Calculated properties

Q: What does PET-OMat-S (machine-learned potential) give for Ge5C3 in P-43m?
A: The formation enthalpy is 0.57 eV per atom.